SCAN run on molybdenum scandium nitride (Mo₃ScN) in Pm3̄m, no. 221, at 1.5 GPa finished: mean density of states in a window of roughly ±0.2 eV centred on EF = 0.854 states/eV per atom
DFT-LDA run on TiCo2Hg in Fm-3m, on the lattice of TiCo2Sn (remark: doubtful) finished: mean density of states in a window of roughly ±0.2 eV centred on EF = 0.364 states/eV per atom
PBE+rVV10L run on CuSn₄ intermetallic in Ccce, no. 68 (remark: doubtful) finished: mean density of states in a window of roughly ±0.2 eV centred on EF = 0.429 states/eV per atom
WC run on IrPt intermetallic in R3̄m, no. 166, +3% biaxial strain in the (10-10) plane finished: mean density of states in a window of roughly ±0.2 eV centred on EF = 1.460 states/eV per atom, Fermi velocity averaged over the Fermi surface = 4.425 10⁵ m/s
PBE+D3(BJ) run on MoVSe₂Te₂ in P3m1, no. 156 (remark: doubtful) finished: mean density of states in a window of roughly ±0.2 eV centred on EF = 0.212 states/eV per atom, near-EF spin polarization = -45.43 %
revTPSS run on hafnium titanium niobium nitride (Hf₂TiNbN₄) in Cmmm, no. 65 finished: mean density of states in a window of roughly ±0.2 eV centred on EF = 0.396 states/eV per atom
GGA-PBEsol run on WMo₂ intermetallic in Fmmm, no. 69, +3% uniaxial strain along [001] finished: mean density of states in a window of roughly ±0.2 eV centred on EF = 0.580 states/eV per atom, Fermi velocity averaged over the Fermi surface = 7.257 10⁵ m/s, ΔE vs. the undeformed cell = 13.03 meV per atom, uniaxial stress (tension positive) = 9.522 GPa
GGA-PBE run on gold gallium oxide (AuGaO₂) in P3m1, no. 156, on the lattice of AgGaO2 (remark: doubtful) finished: mean density of states in a window of roughly ±0.2 eV centred on EF = 0.316 states/eV per atom
GGA-PBE run on titanium monosilicide in Cmmm, no. 65, +0.5% uniaxial strain along [001] finished: mean density of states in a window of roughly ±0.2 eV centred on EF = 0.591 states/eV per atom, ΔE vs. the undeformed cell = 0.211 meV per atom, uniaxial stress (tension positive) = 0.728 GPa
GGA-PBE run on platinum ruthenium titanium silicide (Pt₂RuTiSi₄) in Pm, no. 6, at 12 GPa finished: mean density of states in a window of roughly ±0.2 eV centred on EF = 0.535 states/eV per atom
r²SCAN run on bismuth ruthenium iron oxide (Bi₂RuFeO₆) in C2/m, no. 12, at 3 GPa finished: mean density of states in a window of roughly ±0.2 eV centred on EF = 0.306 states/eV per atom, near-EF spin polarization = -85.65 %, largest local spin magnetic moment μ_spin = 3.994 μB
r²SCAN run on Sn2W2MoS10, sheet finished: mean density of states in a window of roughly ±0.2 eV centred on EF = 0.230 states/eV per atom
r²SCAN run on tungsten molybdenum oxide (WMoO₅) in Amm2, no. 38, +1.2% biaxial strain in the (001) plane finished: mean density of states in a window of roughly ±0.2 eV centred on EF = 0.329 states/eV per atom, ΔE vs. the undeformed cell = 6.089 meV per atom, mean in-plane stress (negative in compression) = 6.195 GPa
GGA-PBE run on EuCaMn4P4 in P2/m, +1.6% biaxial strain in the (001) plane (remark: doubtful) finished: mean density of states in a window of roughly ±0.2 eV centred on EF = 0.736 states/eV per atom, near-EF spin polarization = 19.51 %
AM05 run on ZrNbN2 in P4/mmm, +3.6% biaxial strain in the (001) plane finished: mean density of states in a window of roughly ±0.2 eV centred on EF = 0.489 states/eV per atom
DFT-LDA run on Ni₂Sb₂S₃Se₃ in R3, no. 146 finished: mean density of states in a window of roughly ±0.2 eV centred on EF = 0.552 states/eV per atom